crystal  space group  case  method  remark  result
Cd2Hg2SeTe2S  Cm  -  GGA-PBEsol  -  volume 30.5 Å³ per atom
MgAg8In2  C2/m  (001) surface, 12.6 Å film  GGA-PBEsol  -  surface energy 1.00 J/m²
Zr$_{4}$GaAl  P4/mcc  lead-on-gallium substitution, 1 out of 4  r2SCAN meta-GGA  -  density of states within about 0.4 eV of the Fermi level 0.959 states/eV per atom
LiBa$_{2}$AgP$_{2}$  P-6m2  (11-20) facet, thickness t = 11.1 Å  GGA-PBEsol  -  ionization potential 3.25 eV
Mg$_{3}$WRh$_{4}$  I4/mmm  neutral missing rhodium atom, vs. pure elements, 32 atoms/cell  GGA-PBEsol  -  defect formation energy 2.16 eV
Cu2CdSnTe4  I-42m  Se substituting for Te, 1 in 16  HSE06 hybrid DFT  -  computed gap between filled and empty levels 0.650 eV
MgIrZn  I4mm  (110) facet, thickness t = 8.9 Å  GGA-PBEsol  -  surface energy 1.63 J/m²
SrMg$_{2}$PtIn  I4mm  (100) facet, thickness t = 8.7 Å  PET-OMAD-S (machine-learned potential)  -  surface energy 0.76 J/m²
Ta$_{4}$Co$_{7}$RuAl$_{4}$  P-43m  -  HSE06 hybrid DFT  -  net moment 0.44 μB per atom
Zr$_{2}$Co$_{3}$Al  P6$_{3}$/mmc  -  HSE06 hybrid DFT  -  density of states within about 0.4 eV of the Fermi level 0.572 states/eV per atom
ramsdellite-type TiO$_{2}$  -  indium-on-titanium substitution, 1 out of 8  AM05  doubtful  net spin moment of the cell 0.344 μB; largest spin moment on one atom 0.064 μB
Cd2SSe  Pmmn  (001) surface, 7.8 Å film  PET-OMAD-S (machine-learned potential)  -  surface energy 0.53 J/m²